First-principles data

At the TASK level, an O vacancy with added Cl near the interface of amorphous HfO2 on amorphous SiO2 (1.2 Å into the amorphous HfO2 from interface 1) (remark: one site in one model; a metastable level in HSE06; the glass itself may hold the carrier; includes a wider rearrangement of the stack; the same calculation in HSE06 missed its lab check) shows a +1/0 trap level above the valence band edge of amorphous HfO$_2$ of 4.72 eV.
At the HSE06 level, V_O defect in the interface region of a-HfO$_2$ on a-Al$_2$O$_3$ (depth in a-HfO$_2$ = 5.5 Å, relative to interface 1) (remark: one site in one model; a lower structure may be missing; this method missed its lab check) shows a +2/0 trap level above the valence band edge of amorphous HfO$_2$ of 4.40 eV.